{"formula": "short-circuited W/o-Hf0.5Zr0.5O2/W heterostructure (polar Pca2_1 phase, all layers (001)-oriented)", "case": "8 cation planes thick, ordered alloy, bcc W strained to fit the film, abrupt single-domain model, polarization counted from cubic fluorite, at the interface that the polarization points toward", "xc": "r²SCAN+rVV10", "remark": "not checked against measurements; the electrode is strained by up to 5.2%", "distance from the film's outermost cations to the electrode's first plane [Å]": 2.38, "buckling of the electrode's first plane [Å]": 0.22, "Bader charge of the nearer half of the electrode [e/nm²]": 0.49, "mean Bader charge of the film's outermost O [e]": -1.29, "greatest height of the film's O beyond its outermost cations [Å]": 0.69}